DFT results

orthorhombic Ge1 Nb2 Si2 Ta1 Ti3 in Imm2 / r²SCAN / density of states within about 0.4 eV of the Fermi energy: 0.738 states/eV per atom / relative energy vs. Amm2 ordering: -0.097 meV/atom